crystal & space group & theory & excitation energy of the lowest optically active exciton, including any spin-orbit correction [eV] \\
\hline
C$_{6}$H$_{5}$ON$_{2}$Cl & No. 14 & derived from HSE06+D3, and from the Bethe-Salpeter equation (on r2SCAN's bands, from G0W0's gap), with any spin-orbit correction & 4.93 \\